Calculations on the (001) face of ThSb in Fm-3m, no. 225 (18.9 Å thick film) with r²SCAN yield a work function of 3.39 eV.
Calculations on the (0001) face of χ-WCo₃ (4.0 Å thick film) with GGA-PBEsol yield a calculated energy band gap of 0.00 eV.
Calculations on a (100)-oriented slab of WRuO₄ (approximately 10 Å in thickness, {110}-oriented in the parent tetragonal frame, selenium in place of the outermost oxygen) with r²SCAN+rVV10 yield a work function of 4.68 eV.
With GGA-PBEsol, we obtain for substitutional C on the B site (C_B) in AlB2-type HfB₂ (substitution level 1/16) a DOS within ~0.4 eV of E_F of 0.135 states/eV per atom.